Relaxed structures from a DFT study of C on Si's site next to Sc on Si's site in SiC (P63mc)

They can include metastable forms and reference structures, such as a clean host or a free molecule. Learned potentials proposed many of the starting structures, and made any amorphous part.

A periodic cell (C201ScSi198, charge +1), relaxed in r2SCAN:
400
Lattice="15.3893 0 0 -7.6947 13.3275 0 0 0 20.1545" pbc="T T T"
Si 9.233 0 -0.001
Si 12.311 0 0.001
Si 10.771 2.666 0
Si -3.079 5.332 0
Si -0.001 5.331 -0.001
Si 3.078 5.33 0
Si 6.155 5.331 0
Si 9.233 5.331 0
Si -4.617 7.999 -0.001
Si -1.539 7.998 -0.002
Si 1.539 7.997 0
Si 4.617 7.997 0
Si 7.695 7.999 0.002
Si 0 10.663 -0.001
Si 3.079 10.663 0.001
Si 6.158 10.663 0.002
C -0.002 0.002 1.886
C 3.075 0.002 1.886
C 6.157 0.001 1.885
C 9.233 0 1.89
C 12.311 0.001 1.891
C -1.54 2.667 1.888
C 1.535 2.669 1.882
C 4.619 2.666 1.883
C 7.693 2.665 1.89
C 10.771 2.666 1.89
C -3.079 5.332 1.889
C -0.001 5.332 1.89
C 3.078 5.329 1.892
C 6.155 5.33 1.891
C 9.233 5.331 1.89
C -4.617 7.999 1.892
C -1.539 7.998 1.888
C 1.539 7.995 1.89
C 4.617 7.996 1.89
C 7.695 7.999 1.895
C -6.155 10.661 1.887
C -3.078 10.662 1.887
C 0.001 10.662 1.89
C 3.079 10.663 1.89
C 6.159 10.663 1.896
Si -0.001 1.779 2.515
Si 3.075 1.786 2.502
Si 6.155 1.777 2.516
Si 9.233 1.777 2.519
Si 12.311 1.778 2.519
Si -1.54 4.443 2.518
Si 1.537 4.443 2.518
Si 4.617 4.44 2.52
Si 7.695 4.443 2.519
Si 10.772 4.443 2.519
Si -3.077 7.109 2.517
Si -0.001 7.109 2.519
Si 3.079 7.107 2.518
Si 6.156 7.108 2.519
Si 9.234 7.108 2.52
Si -4.618 9.777 2.521
Si -1.538 9.774 2.516
Si 1.541 9.773 2.517
Si 4.618 9.773 2.519
Si 7.7 9.777 2.527
Si -6.163 12.435 2.509
Si -3.076 12.44 2.506
Si 0 12.439 2.518
Si 3.078 12.44 2.52
Si 6.155 12.441 2.522
C 0 1.781 4.414
C 3.073 1.791 4.393
C 6.154 1.774 4.419
C 9.232 1.777 4.418
C 12.311 1.778 4.417
C -1.54 4.444 4.414
C 1.537 4.442 4.42
C 4.617 4.434 4.425
C 7.695 4.442 4.417
C 10.772 4.443 4.416
C -3.075 7.109 4.412
C 0 7.109 4.417
C 3.08 7.105 4.416
C 6.156 7.106 4.415
C 9.236 7.108 4.416
C -4.615 9.779 4.427
C -1.536 9.775 4.415
C 1.544 9.771 4.413
C 4.62 9.772 4.414
C 7.706 9.779 4.436
C -6.165 12.436 4.406
C -3.08 12.443 4.402
C -0.002 12.439 4.419
C 3.077 12.439 4.419
C 6.157 12.442 4.421
Si 0 0.008 5.039
Si 3.064 0.015 4.969
Si 9.233 0 5.04
Si 12.311 0.001 5.042
Si -1.541 2.668 5.036
Si 1.535 2.665 5.037
Si 4.613 2.654 5.037
Si 7.695 2.665 5.036
Si 10.772 2.667 5.038
Si -3.078 5.332 5.036
Si -0.003 5.332 5.038
Si 3.077 5.329 5.036
Si 6.157 5.329 5.036
Si 9.235 5.332 5.039
Si -4.613 7.994 5.035
Si -1.54 7.997 5.038
Si 1.541 7.994 5.035
Si 4.619 7.996 5.037
Si 7.696 7.994 5.038
Si -3.071 10.668 5.027
Si 0.008 10.658 5.032
Si 3.082 10.66 5.036
Si 6.156 10.663 5.039
Si -1.542 13.325 5.034
Si -6.144 10.672 5.064
C 3.052 0.035 6.822
C 0.006 0.017 6.932
C 9.227 -0.001 6.934
C 12.312 0.001 6.934
C -1.541 2.669 6.926
C 1.538 2.659 6.945
C 7.69 2.663 6.931
C 10.77 2.666 6.929
C -3.077 5.331 6.926
C -0.002 5.331 6.931
C 3.079 5.325 6.931
C 6.152 5.323 6.93
C 9.234 5.331 6.931
C -4.607 7.996 6.918
C -1.542 8.004 6.933
C 1.543 7.991 6.927
C 4.619 7.993 6.928
C 7.691 7.994 6.92
C -3.061 10.682 6.931
C 0.018 10.653 6.921
C 3.084 10.658 6.926
C 6.154 10.659 6.92
C -1.551 13.32 6.941
C 4.609 2.638 6.961
C -6.127 10.687 7.023
Si 4.561 0.831 7.526
Si 6.151 3.545 7.543
Si 3.074 3.551 7.547
Si -4.555 11.658 7.483
Si 1.557 0.877 7.572
Si 7.683 0.887 7.558
Si 10.77 0.889 7.56
Si 13.85 0.897 7.562
Si -0.005 3.553 7.559
Si 9.234 3.554 7.559
Si 12.31 3.556 7.558
Si -1.544 6.223 7.558
Si 1.538 6.216 7.553
Si 4.617 6.22 7.554
Si 7.694 6.216 7.559
Si 10.778 6.218 7.561
Si 9.238 8.845 7.574
Si -3.086 8.898 7.553
Si 0.007 8.878 7.556
Si 3.081 8.883 7.558
Si 6.159 8.885 7.56
Si -1.501 11.537 7.556
Si 1.551 11.546 7.558
Si 4.618 11.549 7.564
Si 7.657 11.578 7.574
C 4.348 0.257 9.395
C 6.15 3.525 9.448
C 9.23 8.737 9.411
C 7.564 11.628 9.414
C -4.125 12.174 9.381
C 1.672 0.807 9.528
C 7.642 0.882 9.454
C 10.762 0.889 9.455
C 13.858 0.915 9.457
C 0.011 3.535 9.456
C 3.071 3.54 9.452
C 9.226 3.545 9.455
C 12.311 3.553 9.454
C -1.544 6.227 9.455
C 1.538 6.207 9.452
C 4.613 6.215 9.455
C 7.68 6.192 9.455
C 10.788 6.2 9.456
C -3.112 8.945 9.451
C 0.013 8.863 9.454
C 3.078 8.88 9.455
C 6.155 8.882 9.454
C -1.424 11.502 9.453
C 1.56 11.546 9.453
C 4.602 11.547 9.458
Sc -5.949 10.806 9.894
Si 1.541 2.634 10.099
Si 7.702 2.65 10.088
Si 10.773 2.663 10.079
Si 13.844 2.671 10.083
Si -0.002 5.326 10.081
Si 9.235 5.327 10.079
Si 12.313 5.323 10.082
Si 3.071 5.359 10.089
Si 6.153 5.352 10.09
Si -1.544 8.011 10.081
Si 1.547 7.986 10.082
Si 4.62 8.004 10.08
Si 7.696 7.991 10.077
Si 10.757 7.979 10.081
Si 0.066 10.627 10.087
Si -2.959 10.721 10.111
Si 3.087 10.66 10.082
Si 6.15 10.668 10.079
Si -1.546 13.241 10.101
Si 1.529 13.318 10.079
Si 4.619 13.324 10.078
Si 7.688 13.325 10.092
C 2.976 0.081 10.166
Si 4.606 2.913 10.173
C 3.049 0.019 11.785
C 12.308 0.001 11.966
C 15.376 0.005 11.972
C 1.529 2.674 11.97
C 4.615 2.651 11.966
C 7.694 2.664 11.967
C 10.771 2.666 11.967
C 13.846 2.67 11.97
C -3.078 5.331 11.97
C -0.004 5.333 11.967
C 3.076 5.33 11.97
C 6.153 5.328 11.971
C 9.233 5.33 11.967
C -4.615 7.995 11.969
C -1.543 8.002 11.966
C 1.541 7.992 11.969
C 4.618 7.995 11.968
C 7.695 7.995 11.967
C -6.145 10.668 12.045
C -3.071 10.67 11.97
C 0.013 10.653 11.972
C 3.081 10.658 11.971
C 6.157 10.661 11.968
C -1.543 13.321 11.966
C 1.534 13.325 11.965
Si -0.014 1.776 12.603
Si 3.049 1.765 12.565
Si 6.173 1.766 12.598
Si 9.238 1.774 12.601
Si 12.309 1.776 12.6
Si -1.544 4.444 12.604
Si 1.53 4.448 12.604
Si 7.7 4.444 12.602
Si 10.773 4.443 12.601
Si 4.615 4.471 12.619
Si -3.082 7.108 12.601
Si -0.002 7.11 12.599
Si 3.08 7.115 12.606
Si 6.161 7.118 12.603
Si 9.233 7.112 12.599
Si -4.629 9.776 12.602
Si -1.53 9.773 12.606
Si 1.549 9.769 12.609
Si 4.624 9.775 12.602
Si 7.711 9.784 12.589
Si -6.167 12.433 12.572
Si 0.006 12.429 12.602
Si 3.079 12.436 12.597
Si 6.15 12.434 12.6
Si -3.103 12.453 12.557
C -0.005 1.781 14.492
C 3.076 1.768 14.462
C 6.155 1.776 14.483
C 9.232 1.776 14.492
C 12.309 1.777 14.494
C -1.54 4.444 14.496
C 1.537 4.444 14.493
C 4.615 4.438 14.495
C 7.694 4.442 14.493
C 10.771 4.443 14.494
C -3.077 7.107 14.494
C -0.001 7.11 14.492
C 3.078 7.107 14.496
C 6.155 7.106 14.495
C 9.234 7.109 14.494
C -4.606 9.768 14.498
C -1.538 9.777 14.494
C 1.541 9.771 14.499
C 4.617 9.772 14.496
C 7.688 9.771 14.496
C -3.099 12.45 14.46
C -0.004 12.438 14.491
C 3.076 12.438 14.492
C 6.155 12.438 14.494
C -6.149 12.459 14.479
Si 0 0.003 15.112
Si 3.07 0.002 15.114
Si 9.233 -0.001 15.117
Si 12.311 -0.001 15.118
Si 1.535 2.664 15.108
Si 4.613 2.658 15.108
Si 7.696 2.666 15.116
Si 10.772 2.666 15.118
Si 13.846 2.667 15.118
Si -3.079 5.332 15.119
Si -0.004 5.333 15.119
Si 3.072 5.333 15.121
Si 6.16 5.333 15.12
Si 9.235 5.334 15.119
Si -4.615 7.996 15.119
Si -1.541 7.997 15.118
Si 1.538 7.996 15.121
Si 4.618 7.998 15.121
Si 7.695 8 15.119
Si -6.155 10.665 15.097
Si -3.082 10.665 15.108
Si 0.001 10.661 15.12
Si 3.08 10.661 15.12
Si 6.158 10.66 15.119
Si -1.548 13.325 15.104
C -0.001 0 17.001
C 3.077 0.003 17
C 6.151 -0.001 16.994
C 9.232 -0.001 17.004
C 12.31 0 17.006
C 1.54 2.665 16.997
C 4.614 2.663 16.995
C 7.693 2.665 17.002
C 10.771 2.665 17.006
C 13.848 2.666 17.005
C -3.079 5.332 17.007
C -0.001 5.332 17.005
C 3.078 5.331 17.005
C 6.154 5.331 17.005
C 9.232 5.331 17.007
C -4.617 7.996 17.007
C -1.539 7.998 17.005
C 1.539 7.996 17.008
C 4.617 7.997 17.008
C 7.694 7.996 17.008
C -6.156 10.666 16.995
C -3.077 10.668 16.998
C 0 10.662 17.006
C 3.078 10.663 17.008
C 6.155 10.663 17.008
Si 1.537 0.888 17.631
Si 4.615 0.887 17.631
Si 7.693 0.887 17.631
Si 10.772 0.888 17.637
Si 13.849 0.888 17.634
Si -0.001 3.554 17.632
Si 3.077 3.553 17.632
Si 6.154 3.553 17.632
Si 9.233 3.554 17.636
Si 12.31 3.555 17.637
Si -1.541 6.221 17.637
Si 1.538 6.22 17.638
Si 4.616 6.22 17.638
Si 7.695 6.221 17.638
Si 10.771 6.221 17.638
Si -3.079 8.888 17.632
Si 0 8.885 17.637
Si 3.078 8.886 17.638
Si 6.156 8.886 17.638
Si 9.233 8.888 17.632
Si -4.619 11.551 17.629
Si -1.54 11.551 17.633
Si 1.54 11.55 17.637
Si 4.618 11.551 17.639
Si 7.695 11.55 17.632
C 1.537 0.89 19.527
C 4.617 0.889 19.527
C 7.694 0.888 19.527
C 10.771 0.889 19.532
C 13.849 0.889 19.53
C -0.001 3.555 19.527
C 3.078 3.554 19.527
C 6.155 3.554 19.527
C 9.232 3.554 19.531
C 12.31 3.555 19.532
C -1.54 6.22 19.532
C 1.539 6.219 19.532
C 4.616 6.219 19.532
C 7.693 6.22 19.534
C 10.771 6.221 19.534
C -3.078 8.887 19.529
C 0 8.886 19.532
C 3.078 8.885 19.533
C 6.156 8.886 19.534
C 9.233 8.886 19.529
C -4.617 11.551 19.527
C -1.539 11.551 19.529
C 1.539 11.551 19.532
C 4.618 11.551 19.535
C 7.695 11.551 19.53
Si 3.076 0 20.148
Si 6.156 0.001 20.149
Si 1.536 2.667 20.148
Si 4.617 2.666 20.148
Si -3.079 10.662 20.15
Si -0.002 0.001 20.15
Si -1.54 2.666 20.152
Si 7.694 2.665 20.152
Si -6.156 10.662 20.15

A periodic cell (C201ScSi198, net moment 1 μB), relaxed in r2SCAN:
400
Lattice="15.3893 0 0 -7.6947 13.3275 0 0 0 20.1545" pbc="T T T"
Si -0.002 0.002 0
Si 3.077 0.003 0.003
Si 6.154 0 0
Si 1.537 2.666 -0.001
Si 4.613 2.666 0.002
Si 13.848 2.665 -0.001
Si -3.077 5.329 0
Si -0.001 5.329 -0.001
Si 6.156 5.332 -0.002
Si 9.233 5.331 -0.001
Si -4.616 7.996 0
Si -1.537 7.994 0.003
Si 1.537 7.994 0.002
Si 4.617 7.997 -0.002
Si 7.695 7.997 -0.001
Si -6.156 10.663 0
Si -3.078 10.662 0.001
Si -0.001 10.661 0
Si 6.155 10.662 -0.001
C -0.002 0.003 1.892
C 3.075 0.006 1.896
C 6.151 -0.001 1.89
C 1.534 2.668 1.891
C 4.61 2.666 1.896
C 7.689 2.665 1.887
C 10.766 2.664 1.884
C 13.846 2.663 1.891
C -3.076 5.328 1.892
C -0.001 5.326 1.891
C 3.08 5.333 1.888
C 6.156 5.332 1.889
C 9.233 5.331 1.888
C -4.616 7.996 1.889
C -1.536 7.991 1.896
C 1.535 7.991 1.896
C 4.618 7.997 1.889
C 7.696 7.997 1.889
C -6.156 10.663 1.889
C -3.078 10.662 1.892
C -0.003 10.659 1.89
C 3.074 10.658 1.887
C 6.155 10.662 1.888
C 1.533 13.324 1.884
C 4.612 13.323 1.884
Si -0.005 1.781 2.525
Si 3.066 1.784 2.532
Si 6.151 1.776 2.519
Si 9.226 1.773 2.513
Si 12.303 1.773 2.511
Si -1.538 4.437 2.525
Si 1.542 4.444 2.513
Si 4.619 4.444 2.518
Si 7.695 4.442 2.518
Si 10.771 4.44 2.517
Si -3.078 7.106 2.519
Si 0 7.095 2.532
Si 3.08 7.109 2.518
Si 6.157 7.109 2.519
Si 9.234 7.108 2.519
Si -4.618 9.773 2.519
Si -1.541 9.769 2.523
Si 1.535 9.77 2.519
Si 4.616 9.775 2.518
Si 7.694 9.775 2.519
Si -6.158 12.44 2.519
Si -3.083 12.44 2.523
Si -0.005 12.436 2.518
Si 3.071 12.435 2.513
Si 6.153 12.439 2.517
C -0.008 1.787 4.43
C 3.053 1.795 4.444
C 6.146 1.776 4.414
C 9.219 1.77 4.405
C 12.291 1.765 4.402
C -1.535 4.431 4.43
C 4.623 4.446 4.415
C 7.697 4.442 4.414
C 10.773 4.439 4.413
C 1.554 4.452 4.405
C -3.077 7.105 4.412
C 0.003 7.079 4.444
C 3.084 7.112 4.415
C 6.16 7.111 4.415
C 9.236 7.107 4.415
C -4.618 9.773 4.414
C -1.541 9.763 4.421
C 1.533 9.766 4.414
C 4.617 9.777 4.414
C 7.695 9.776 4.415
C -6.158 12.442 4.412
C -3.088 12.443 4.421
C -0.01 12.434 4.414
C 3.064 12.43 4.405
C 6.153 12.442 4.413
Si 0 0.003 5.034
Si 3.066 0.011 5.044
Si 6.148 -0.001 5.039
Si 4.612 2.67 5.037
Si 7.687 2.663 5.034
Si 10.755 2.658 5.027
Si 13.828 2.653 5.047
Si -3.076 5.33 5.034
Si 3.093 5.34 5.034
Si 6.164 5.334 5.038
Si 9.237 5.33 5.039
Si -4.614 7.996 5.036
Si -1.536 7.981 5.044
Si 1.541 7.991 5.037
Si 4.623 8.002 5.038
Si 7.699 8 5.038
Si -6.155 10.665 5.036
Si -3.081 10.661 5.039
Si -0.005 10.657 5.039
Si 3.072 10.657 5.034
Si 6.156 10.667 5.039
Si 1.529 13.322 5.034
Si 4.601 13.317 5.027
Si 1.509 2.706 5.061
Si 0.02 5.285 5.061
C 0.006 0.008 6.913
C 3.051 0.043 6.933
C 6.145 0 6.928
C 13.632 2.54 6.9
C 4.617 2.67 6.924
C 7.68 2.662 6.922
C 10.725 2.651 6.906
C -3.068 5.333 6.913
C 6.171 5.336 6.928
C 9.243 5.331 6.929
C 3.115 5.353 6.928
C -4.61 7.998 6.924
C -1.515 7.952 6.933
C 1.543 7.995 6.924
C 4.629 8.008 6.928
C 7.704 8.002 6.928
C -6.151 10.667 6.924
C -3.079 10.662 6.928
C -0.006 10.653 6.928
C 3.068 10.652 6.922
C 6.16 10.67 6.929
C 1.524 13.319 6.923
C 4.58 13.294 6.906
C 1.448 2.824 6.991
C 0.091 5.174 6.991
Si 13.827 0.808 7.558
Si 1.497 0.946 7.576
Si 4.611 0.896 7.561
Si 7.686 0.886 7.559
Si 10.758 0.88 7.554
Si 3.125 3.593 7.571
Si 6.161 3.561 7.561
Si 9.213 3.553 7.563
Si 12.23 3.575 7.558
Si -1.511 6.155 7.576
Si 1.596 6.241 7.571
Si 4.647 6.238 7.56
Si 7.709 6.226 7.56
Si 10.781 6.226 7.562
Si -3.069 8.871 7.559
Si 0.003 8.877 7.561
Si 3.086 8.887 7.561
Si 6.168 8.894 7.56
Si 9.243 8.891 7.559
Si -1.542 11.549 7.559
Si 1.532 11.545 7.559
Si 4.605 11.534 7.563
Si -4.624 11.566 7.559
Si 7.704 11.555 7.562
C 0.509 3.848 7.688
C 0.39 3.78 9.098
C 13.848 0.694 9.389
C 10.769 0.887 9.448
C 12.142 3.65 9.389
C 1.534 0.891 9.456
C 4.62 0.892 9.456
C 7.692 0.888 9.454
C 3.154 3.572 9.454
C 6.169 3.56 9.453
C 9.202 3.553 9.455
C -1.539 6.214 9.456
C 4.638 6.232 9.454
C 7.701 6.227 9.454
C 1.592 6.278 9.454
C 10.762 6.253 9.455
C -3.073 8.888 9.453
C 0.004 8.887 9.456
C 3.09 8.893 9.453
C 6.165 8.888 9.454
C 9.24 8.889 9.453
C 1.537 11.549 9.454
C 4.6 11.524 9.455
C 7.718 11.525 9.455
C -4.613 11.554 9.453
C -1.538 11.552 9.454
Sc -1.412 2.739 9.861
Si 1.628 2.668 10.035
Si 0.046 5.408 10.035
Si 3.082 -0.001 10.077
Si 6.158 -0.001 10.079
Si 9.234 0.001 10.076
Si 4.656 2.666 10.085
Si 7.691 2.665 10.081
Si 10.752 2.674 10.071
Si 3.11 5.35 10.087
Si 6.17 5.337 10.079
Si 9.235 5.333 10.076
Si 12.28 5.341 10.078
Si -4.619 8.009 10.08
Si -1.538 8.001 10.077
Si 1.558 8.031 10.085
Si 4.628 8.007 10.079
Si 7.702 8.001 10.078
Si -6.147 10.655 10.08
Si -3.074 10.665 10.077
Si 0 10.665 10.079
Si 3.076 10.66 10.081
Si 6.158 10.663 10.076
Si 4.614 13.306 10.071
Si 7.687 13.295 10.078
C 1.532 2.68 11.927
C 0.009 5.318 11.927
C 3.078 0.003 11.964
C 6.157 0.001 11.967
C 9.234 0 11.966
C -1.531 2.67 12.045
C 4.624 2.667 11.969
C 7.694 2.665 11.97
C 10.771 2.666 11.963
C -3.078 5.335 11.966
C 3.089 5.338 11.968
C 6.162 5.334 11.967
C 9.237 5.333 11.966
C -4.614 8.002 11.969
C -1.537 7.996 11.964
C 1.544 8.003 11.969
C 4.622 8.001 11.967
C 7.699 8 11.967
C -6.15 10.663 11.969
C -3.076 10.663 11.966
C 0.001 10.663 11.967
C 3.077 10.663 11.97
C 6.159 10.664 11.966
C -7.692 13.326 11.966
C 4.616 13.326 11.963
Si -0.013 1.784 12.591
Si 3.077 1.782 12.584
Si 6.16 1.776 12.603
Si 9.238 1.779 12.597
Si 12.327 1.786 12.585
Si -1.54 4.428 12.591
Si 1.545 4.446 12.583
Si 4.625 4.445 12.599
Si 7.7 4.443 12.598
Si 10.776 4.44 12.595
Si -3.078 7.107 12.597
Si 0.003 7.106 12.584
Si 3.084 7.115 12.599
Si 6.161 7.112 12.598
Si 9.237 7.109 12.597
Si -4.615 9.775 12.601
Si -1.537 9.774 12.597
Si 1.54 9.779 12.603
Si 4.619 9.779 12.598
Si 7.697 9.777 12.597
Si -6.157 12.44 12.597
Si -3.077 12.441 12.597
Si 0.002 12.441 12.598
Si 3.081 12.443 12.597
Si 6.155 12.444 12.595
C 0.014 1.773 14.495
C 3.077 1.781 14.482
C 6.156 1.777 14.496
C 9.233 1.777 14.493
C 12.305 1.774 14.495
C 1.539 4.443 14.482
C 4.62 4.445 14.493
C 7.697 4.443 14.493
C 10.775 4.443 14.493
C -1.535 4.457 14.495
C -3.078 7.111 14.493
C 0.003 7.105 14.482
C 3.081 7.11 14.493
C 6.158 7.11 14.493
C 9.236 7.109 14.493
C -4.615 9.775 14.496
C -1.538 9.774 14.492
C 1.539 9.775 14.496
C 4.618 9.776 14.493
C 7.696 9.775 14.493
C -6.153 12.438 14.493
C -3.078 12.44 14.492
C 0 12.439 14.494
C 3.077 12.439 14.493
C 6.157 12.442 14.493
Si 0.003 0.002 15.115
Si 3.077 0.002 15.112
Si 6.156 0 15.117
Si 9.234 0.001 15.115
Si 12.311 0.004 15.115
Si -1.537 2.667 15.099
Si 1.539 2.666 15.114
Si 4.617 2.667 15.113
Si 7.697 2.666 15.116
Si 10.775 2.664 15.115
Si -3.075 5.333 15.115
Si 0 5.332 15.114
Si 3.078 5.332 15.112
Si 6.159 5.333 15.116
Si 9.238 5.331 15.115
Si -4.615 7.998 15.117
Si -1.538 7.995 15.112
Si 1.54 7.997 15.113
Si 4.619 7.999 15.116
Si 7.697 7.998 15.116
Si -6.154 10.664 15.117
Si -3.077 10.663 15.117
Si 0 10.663 15.117
Si 3.079 10.664 15.116
Si 6.157 10.666 15.115
C 0 0 17.006
C 3.078 0.003 17.003
C 6.155 0 17.006
C 9.233 0 17.005
C 12.311 -0.001 17.006
C -1.538 2.666 16.998
C 1.541 2.668 17.005
C 4.615 2.666 17.003
C 7.694 2.666 17.006
C 10.771 2.666 17.006
C -3.078 5.332 17.006
C 0.003 5.332 17.005
C 3.078 5.331 17.003
C 6.157 5.332 17.005
C 9.234 5.332 17.006
C -4.616 7.997 17.007
C -1.537 7.996 17.003
C 1.538 7.996 17.003
C 4.617 7.997 17.005
C 7.696 7.998 17.005
C -6.155 10.663 17.007
C -3.077 10.663 17.007
C -0.001 10.662 17.006
C 3.078 10.662 17.006
C 6.157 10.663 17.006
Si 1.538 0.89 17.634
Si 4.616 0.89 17.635
Si 7.694 0.889 17.635
Si 10.772 0.889 17.634
Si 13.85 0.89 17.632
Si -0.001 3.554 17.632
Si 3.077 3.555 17.635
Si 6.155 3.554 17.634
Si 9.234 3.555 17.635
Si 12.313 3.553 17.632
Si -1.538 6.219 17.634
Si 1.539 6.219 17.635
Si 4.617 6.22 17.633
Si 7.696 6.22 17.635
Si 10.774 6.219 17.636
Si -3.076 8.885 17.636
Si 0 8.884 17.635
Si 3.077 8.885 17.634
Si 6.157 8.886 17.635
Si 9.235 8.886 17.636
Si -4.617 11.553 17.636
Si -1.539 11.551 17.636
Si 1.539 11.55 17.635
Si 4.617 11.551 17.635
Si 7.695 11.552 17.636
C 1.538 0.89 19.532
C 4.615 0.89 19.532
C 7.692 0.888 19.53
C 10.77 0.887 19.53
C 13.849 0.889 19.53
C -0.002 3.553 19.53
C 3.076 3.555 19.532
C 6.152 3.554 19.532
C 9.231 3.554 19.53
C 12.31 3.553 19.53
C -1.539 6.219 19.532
C 1.538 6.218 19.532
C 4.617 6.22 19.53
C 7.695 6.22 19.531
C 10.773 6.219 19.533
C -3.076 8.884 19.534
C 0 8.884 19.532
C 3.076 8.882 19.532
C 6.156 8.885 19.531
C 9.234 8.886 19.532
C 1.537 11.549 19.53
C 4.615 11.548 19.53
C -4.617 11.553 19.534
C -1.54 11.551 19.532
C 7.694 11.552 19.533
Si 9.231 -0.001 20.151
Si 7.692 2.666 20.152
Si 10.77 2.665 20.15
Si 3.079 5.332 20.152
Si 3.076 10.66 20.152
Si 4.615 13.326 20.15
